First-principles data

Formula, Theory, Remark, Result
glassy Se0.54As0.27Si0.1Ge0.09, r²SCAN+rVV10, a learned potential made the glass, density 4.049 g/cm³; elastic modulus 15.9 GPa; average atomic coordination 2.65; mean bond length 2.388 Å; energy of formation -0.170 eV per atom
glassy Al0.45Si0.32Ba0.23O1.55, r²SCAN+rVV10, a learned potential made the glass, density 3.408 g/cm³; elastic modulus 75.4 GPa; average cation CN 4.90; mean bond length 2.119 Å; energy of formation -3.21 eV per atom
glassy La0.72Hf0.28O1.64, r2SCAN meta-GGA, a learned potential made the glass, static dielectric constant 24.7
glassy Ta0.35Ti0.07Te0.58O2.17, r2SCAN meta-GGA, a learned potential made the glass, static dielectric constant 22.7
glassy Zr0.7La0.22Bi0.08O1.85, r2SCAN meta-GGA, a learned potential made the glass, static dielectric constant 24.9
glassy Hf0.68Nb0.17Si0.15O2.08, r²SCAN with HSE06's shift, a learned potential made the glass, calculated Tauc optical gap 4.54 eV; refractive index (633 nm) 2.022
glassy Te0.75In0.17Se0.08, r²SCAN+rVV10, a learned potential made the glass, density 5.674 g/cm³; elastic modulus 21.8 GPa; average atomic coordination 2.84; mean bond length 2.829 Å; energy of formation -0.0951 eV per atom
amorphous Sb24Se56.2Te19.8, r²SCAN+D3, a learned potential made the glass, ΔE_f -0.0630 eV per atom
glassy ZrTiOx (Zr:Ti = 91:9), r2SCAN meta-GGA, a learned potential made the glass, static dielectric constant 24.1
amorphous Ge40Ga16Te31S13, r²SCAN+rVV10, a learned potential made the glass, density 5.063 g/cm³; elastic modulus 41.4 GPa; average atomic coordination 3.30; mean bond length 2.554 Å; energy of formation -0.107 eV per atom
glassy Si0.61Ca0.2La0.19O1.7, r²SCAN+rVV10, a learned potential made the glass, density 3.440 g/cm³; elastic modulus 68.9 GPa; average cation CN 5.05; mean bond length 2.057 Å; energy of formation -3.23 eV per atom
glassy SiC3 (density 2.726 g/cm³), r²SCAN+rVV10, a learned potential made the glass, elastic modulus 284 GPa; mean bond length 1.717 Å; energy of formation 0.520 eV per atom; pressure 2.3 GPa
glassy Se0.82Si0.18, r²SCAN+D3, a learned potential made the glass, ΔE_f -0.177 eV per atom
glassy Te0.52As0.26Sb0.22, r²SCAN with HSE06's shift, "a learned potential made the glass; this method failed a lab check: Tauc gap, between like materials", calculated Tauc optical gap 0.669 eV
melt-quenched amorphous Fe0.74Si0.16Ta0.1, r2SCAN meta-GGA, a learned potential made the glass, density 8.496 g/cm³; average atomic coordination 12.5; mean bond length 2.614 Å; energy of formation -0.0321 eV per atom
glassy Te0.77Sn0.11Ge0.06Sb0.06, r²SCAN with HSE06's shift, a learned potential made the glass, refractive index (1550 nm) 5.081
glassy Ta0.79Si0.16Nb0.05Ox, r2SCAN meta-GGA, a learned potential made the glass, static dielectric constant 15.4
glassy Al0.51Si0.29Ca0.2O1.54, r2SCAN meta-GGA, a learned potential made the glass, static dielectric constant 7.75
glassy InAlOx (In:Al = 64:36), r²SCAN with HSE06's shift, a learned potential made the glass, refractive index (633 nm) 1.956
glassy S0.36Sb0.35Se0.16Ge0.13, r²SCAN with HSE06's shift, a learned potential made the glass, refractive index (1550 nm) 3.162
"glassy indium zinc gallium oxide (Zn/(In+Zn+Ga) = 0.19, Ga/(In+Zn+Ga) = 0.18)", r²SCAN with HSE06's shift, a learned potential made the glass, refractive index (633 nm) 2.103
glassy Hf0.79La0.21Ox, r2SCAN meta-GGA, a learned potential made the glass, static dielectric constant 19.9
glassy Ta0.64Si0.23Hf0.13O2.32, r2SCAN meta-GGA, a learned potential made the glass, static dielectric constant 13.3
glassy Si0.73P0.15Al0.12O2.02, r2SCAN meta-GGA, a learned potential made the glass, static dielectric constant 4.15
glassy Ta0.8Y0.14Al0.06Ox, r²SCAN+rVV10, a learned potential made the glass, density 7.192 g/cm³; elastic modulus 91.3 GPa; average cation CN 5.74; mean bond length 2.011 Å; energy of formation -3.14 eV per atom
"glassy tin indium zinc oxide (In/(Sn+In+Zn) = 0.4, Zn/(Sn+In+Zn) = 0.07)", r²SCAN with HSE06's shift, a learned potential made the glass, refractive index (633 nm) 2.102
melt-quenched amorphous Co0.55Fe0.25B0.1Ti0.1, r2SCAN meta-GGA, a learned potential made the glass, density 7.786 g/cm³; mean bond length 2.514 Å; energy of formation -0.0213 eV per atom
melt-quenched amorphous Fe0.59Si0.18P0.16Ta0.07, r2SCAN meta-GGA, a learned potential made the glass, density 7.580 g/cm³; average atomic coordination 11.6; mean bond length 2.567 Å; energy of formation -0.177 eV per atom
glassy Te0.77Ga0.23, r²SCAN with HSE06's shift, a learned potential made the glass, refractive index (1550 nm) 4.199
amorphous Sn56Zn37In7 oxide, r2SCAN meta-GGA, a learned potential made the glass, static dielectric constant 15.6
amorphous La44Ta31Al25 oxide, r2SCAN meta-GGA, a learned potential made the glass, static dielectric constant 19.1
amorphous Hf74Ge26 oxide, r²SCAN+rVV10, a learned potential made the glass, density 8.181 g/cm³; elastic modulus 135 GPa; average cation CN 5.97; mean bond length 2.049 Å; energy of formation -3.20 eV per atom